DFT results

We ran DD-PBE0 on HSE06 geometries on the Fe–Zn complex (FeGa–ZnGa) in monoclinic Ga$_{2}$O$_{3}$ (charge -1, spin 5/2, on the Ga site with 4 O at a mean 1.84 Å and the Ga site with 6 O at a mean 2.00 Å, about C1 symmetry, nucleus: Fe with 6 O at 1.88 to 2.17 Å, part of the defect and with the most spin) (remark: transition-metal guests' couplings missed their lab check; the orbital term is left out, and may be large) and found that its isotropic ⁵⁷Fe hyperfine coupling a is -20.4 MHz and its axial ⁵⁷Fe hyperfine coupling b (A∥ = a + 2b) is 0.08 MHz.

We ran r2SCAN on HSE06 geometries on a Fe substitutional on Hf (FeHf) in HfSiO$_{4}$ [I4$_{1}$/amd, No. 141] (charge 0, spin 3, about C1 symmetry, nucleus: Fe with 6 O at 1.99 to 2.14 Å, part of the defect and with the most spin) (remark: transition-metal guests' couplings missed their lab check; the ground state is unsure; the orbital term is left out, and may be large) and found that its isotropic ⁵⁷Fe hyperfine coupling a is -15.1 MHz and its axial ⁵⁷Fe hyperfine coupling b (A∥ = a + 2b) is 0.20 MHz.